Simulation summary

DD-r2SCANH with spin-orbit coupling run on Cl6CsHg2Sc (space group C2/m) finished: minimum direct energy gap less the fundamental gap with the dielectric-dependent hybrid DD-r²SCANH = 0.21 eV
DD-r2SCANH with spin-orbit coupling run on H6IrNaPb (space group F-43m) finished: minimum direct energy gap less the fundamental gap with the dielectric-dependent hybrid DD-r²SCANH = 0.03 eV
DD-r2SCANH with spin-orbit coupling run on Cs2AuP (space group Cmcm) finished: minimum direct energy gap less the fundamental gap with the dielectric-dependent hybrid DD-r²SCANH = 0.13 eV
DD-r2SCANH with spin-orbit coupling run on BeGeP2 (space group I-42d) finished: minimum direct energy gap less the fundamental gap with the dielectric-dependent hybrid DD-r²SCANH = 0.38 eV
DD-r2SCANH with spin-orbit coupling run on CaGa2O6Si (space group P2_1/c) finished: minimum direct energy gap less the fundamental gap with the dielectric-dependent hybrid DD-r²SCANH = 0.00 eV
DD-r2SCANH with spin-orbit coupling run on O2Te (space group Pna2_1) finished: minimum direct energy gap less the fundamental gap with the dielectric-dependent hybrid DD-r²SCANH = 0.09 eV
DD-r2SCANH with spin-orbit coupling run on perovskite GeMgO3 (space group Pnma) finished: minimum direct energy gap less the fundamental gap with the dielectric-dependent hybrid DD-r²SCANH = 0.00 eV
DD-r2SCANH with spin-orbit coupling run on Br6CaSn2 (space group P-31m) finished: minimum direct energy gap less the fundamental gap with the dielectric-dependent hybrid DD-r²SCANH = 0.00 eV
DD-r2SCANH run on NbNdO6Ti (space group P2_1/c) (remark: 4f levels left out) finished: minimum direct energy gap less the fundamental gap with the dielectric-dependent hybrid DD-r²SCANH = 0.01 eV
DD-r2SCANH with spin-orbit coupling run on ordered Ga0.5Al0.5BrCl (space group Fmm2) finished: minimum direct energy gap less the fundamental gap with the dielectric-dependent hybrid DD-r²SCANH = 0.07 eV
DD-r2SCANH with spin-orbit coupling run on NbRbS3 (space group Cmc2_1) finished: minimum direct energy gap less the fundamental gap with the dielectric-dependent hybrid DD-r²SCANH = 0.00 eV
DD-r2SCANH with spin-orbit coupling run on CuLiS4Sb2 (space group P2_1/m) finished: minimum direct energy gap less the fundamental gap with the dielectric-dependent hybrid DD-r²SCANH = 0.04 eV
DD-r2SCANH with spin-orbit coupling run on BaCa2F2Ge (space group P-3m1) finished: minimum direct energy gap less the fundamental gap with the dielectric-dependent hybrid DD-r²SCANH = 0.00 eV
DD-r2SCANH with spin-orbit coupling run on Sr3ZnNb2O9 (space group P-3m1) finished: minimum direct energy gap less the fundamental gap with the dielectric-dependent hybrid DD-r²SCANH = 0.30 eV
DD-r2SCANH with spin-orbit coupling run on Ga2Ge2O8Sr (space group P2_1/c) finished: minimum direct energy gap less the fundamental gap with the dielectric-dependent hybrid DD-r²SCANH = 0.00 eV
DD-r2SCANH with spin-orbit coupling run on vacancy-ordered double perovskite Cl6Cs2Hf finished: minimum direct energy gap less the fundamental gap with the dielectric-dependent hybrid DD-r²SCANH = 0.00 eV
DD-r2SCANH with spin-orbit coupling run on K2HgTiO4 (space group Amm2) finished: minimum direct energy gap less the fundamental gap with the dielectric-dependent hybrid DD-r²SCANH = 0.70 eV
DD-r2SCANH with spin-orbit coupling run on HfO6SnSr2 (space group P2_1/c) finished: minimum direct energy gap less the fundamental gap with the dielectric-dependent hybrid DD-r²SCANH = 0.03 eV
DD-r2SCANH with spin-orbit coupling run on hexagonal antiperovskite Ba3NSb (space group P6_3/mmc) finished: minimum direct energy gap less the fundamental gap with the dielectric-dependent hybrid DD-r²SCANH = 0.00 eV
DD-r2SCANH with spin-orbit coupling run on ScOI (space group Pmmn) finished: minimum direct energy gap less the fundamental gap with the dielectric-dependent hybrid DD-r²SCANH = 0.03 eV
DD-r2SCANH with spin-orbit coupling run on KBaScH6 (space group F-43m) finished: minimum direct energy gap less the fundamental gap with the dielectric-dependent hybrid DD-r²SCANH = 0.12 eV
DD-r2SCANH with spin-orbit coupling run on Cl4Li2Zn (space group I-42m) finished: minimum direct energy gap less the fundamental gap with the dielectric-dependent hybrid DD-r²SCANH = 0.00 eV
DD-r2SCANH with spin-orbit coupling run on AsRb3S11Ta2 (space group Cc) finished: minimum direct energy gap less the fundamental gap with the dielectric-dependent hybrid DD-r²SCANH = 0.08 eV
DD-r2SCANH run on Cl2Li5N (space group R-3m) finished: minimum direct energy gap less the fundamental gap with the dielectric-dependent hybrid DD-r²SCANH = 0.18 eV